First-principles data

[r2SCAN+rVV10 with HSE06 band edges] rhombohedral bismuth ferrite (11-20) with a cubic ZrW2(110) overlayer (remark: this method failed a lab check: a barrier's change between two metals on one substrate): n-type SBH = 1.08 eV, p-type SBH = 2.30 eV
[r2SCAN+rVV10 with HSE06 band edges] I41md NbP(101) on Cmcm Ta3N5(001) (remark: this method failed a lab check: a barrier's change between two metals on one substrate): n-type SBH = 0.07 eV, p-type SBH = 2.16 eV
[r2SCAN+rVV10 with HSE06 band edges] I41md NbP(101) on P63/mmc Sc2O2S(0001) (remark: this method failed a lab check: a barrier's change between two metals on one substrate): n-type SBH = 1.39 eV, p-type SBH = 1.85 eV
[r2SCAN+rVV10 with HSE06 band edges] nickel monoaluminide (110) on diamond-type carbon(110): n-type SBH = 4.03 eV